According to PBEsol, the (1 0 0) facet of rhenium chromium oxide ReCr2O6 (space group No. 136) (6.7 Å film) has a specific surface energy of 1.5 J/m2.

According to r²SCAN, the (11-20) facet of lead tantalum ruthenium oxide Pb2TaRuO6 (space group No. 148) (11.3 Å film) has a specific surface energy of 1.2 J/m2.

According to r²SCAN, the (1 1 0) facet of RhPd8 intermetallic (space group No. 139) (5.8 Å film) has a specific surface energy of 1.7 J/m2.

According to PBEsol, the (10-10) surface of YSeF (space group P63/mmc) (3.5 Å film) has a specific surface energy of 0.6 J/m2.

At the HSE06 level, the (010) surface of Ca3Pd2Au (space group Cmmm) (7.4 Å film) (remark: doubtful: it includes the strain energy of another functional's geometry) shows a specific surface energy of 0.7 J/m2.

According to HSEsol, the (1 0 0) facet of IrRhCo2 intermetallic (space group No. 119) (5.4 Å film) (remark: doubtful: it includes the strain energy of another functional's geometry) has a specific surface energy of 2.3 J/m2.

At the HSE06 level, the (10-10) surface of Au2Ag7 (space group P-62m) (20.6 Å film) (remark: doubtful: it includes the strain energy of another functional's geometry) shows a specific surface energy of 0.8 J/m2.

According to PBEsol, the (0 0 1) facet of neptunium selenide Np2Se5 (space group No. 137) (10.3 Å film) has a specific surface energy of 0.5 J/m2.

At the r²SCAN level, the (1 0 0) facet of PtPb2 intermetallic (space group No. 140) (7.0 Å film) shows a specific surface energy of 0.3 J/m2.

According to WC, the (1 0 0) facet of Pd4Au3Al intermetallic (space group No. 139) (6.1 Å film) (remark: doubtful: it includes the strain energy of another functional's geometry) has a specific surface energy of 1.7 J/m2.

According to HSE03, the (1 0 0) facet of Pd3Ni7 intermetallic (space group No. 12) (12.7 Å film) (remark: doubtful: it includes the strain energy of another functional's geometry) has a specific surface energy of 1.3 J/m2.

At the r²SCAN level, the (0 0 1) facet of scandium indium nitride Sc2InN (space group No. 63) (6.7 Å film) shows a specific surface energy of 1.1 J/m2.

According to r²SCAN, the (11-20) facet of PtPd5 intermetallic (space group No. 187) (6.8 Å film) has a specific surface energy of 1.8 J/m2.

At the BEEF-vdW level, the (1 1 0) facet of Ag2CuIn4 intermetallic (space group No. 12) (4.1 Å film) (remark: doubtful: it includes the strain energy of another functional's geometry) shows a specific surface energy of 0.6 J/m2.

At the vdW-DF3-opt2 level, the (110) surface of V4MoPt5 (space group P4/mmm) (7.6 Å film) (remark: doubtful: it includes the strain energy of another functional's geometry) shows a specific surface energy of 2.9 J/m2.

According to PBEsol, the (1 1 0) facet of Mg5Rh4Pt intermetallic (space group No. 123) (8.7 Å film) has a specific surface energy of 1.7 J/m2.

At the PBEsol level, the (1 0 0) facet of hafnium tantalum molybdenum silicide Hf2TaMoSi2 (space group No. 31) (3.5 Å film) shows a specific surface energy of 2.7 J/m2.

According to PBEsol, the (0001) facet of barium manganese arsenide BaMn3As3 (space group No. 176) (8.2 Å film) has a specific surface energy of 1.1 J/m2.

According to r2SCAN+rVV10, the (0 1 0) facet of potassium gold chloride K5AuCl4 (space group No. 12) (6.7 Å film) has a specific surface energy of 0.4 J/m2.

At the PBEsol level, the (1 0 0) facet of Au2Ag3Cu2 intermetallic (space group No. 65) (10.2 Å film) shows a specific surface energy of 1.3 J/m2.

According to HSEsol, the (0 0 1) facet of SrLaAu3 intermetallic (space group No. 63) (6.9 Å film) (remark: doubtful: it includes the strain energy of another functional's geometry) has a specific surface energy of 0.9 J/m2.

At the MACE-MPA-0 (machine-learned potential) level, the (10-10) surface of TaMnGe (space group P-62m) (11.1 Å film) shows a specific surface energy of 2.0 J/m2.

At the HSE06 level, the (11-20) facet of LaAuCu2 intermetallic (space group No. 160) (4.3 Å film) (remark: doubtful: it includes the strain energy of another functional's geometry) shows a specific surface energy of 1.0 J/m2.

At the PBEsol level, the (11-20) surface of Pt3Cu (space group R-3m) (5.4 Å film) shows a specific surface energy of 2.3 J/m2.

At the TM level, the (11-20) facet of sodium cadmium phosphide NaCd4P3 (space group No. 166) (8.6 Å film) (remark: doubtful: it includes the strain energy of another functional's geometry) shows a specific surface energy of 0.6 J/m2.

At the PBEsol level, the (1 0 0) facet of Ag3Sn intermetallic (space group No. 139) (6.3 Å film) shows a specific surface energy of 0.9 J/m2.

At the MACE-MPA-0 (machine-learned potential) level, half-Heusler GdPdBi (1 1 0) (11.8 Å film) shows a specific surface energy of 1.0 J/m2.

According to PET-OMat-S (machine-learned potential), Ni7As2Te (1 0 0) (space group No. 139) (3.8 Å film) has a specific surface energy of 1.1 J/m2.

At the r²SCAN level, the (0 1 0) facet of Ca3Mg2Ga intermetallic (space group No. 65) (16.1 Å film) shows a specific surface energy of 0.6 J/m2.

At the PET-MAD-S 1.6 (machine-learned potential) level, the (1 1 1) facet of rubidium palladium fluoride Rb2PdF6 (space group No. 225) (14.8 Å film) shows a specific surface energy of 0.1 J/m2.

At the r²SCAN level, the (1 0 0) facet of BaAuZnGa2 intermetallic (space group No. 119) (9.2 Å film) shows a specific surface energy of 0.8 J/m2.

According to r2SCAN+SOC, the (100) surface of MgAl2GeN4 (space group I-42m) (11.3 Å film) (remark: doubtful: it includes the strain energy of another functional's geometry) has a specific surface energy of 3.8 J/m2.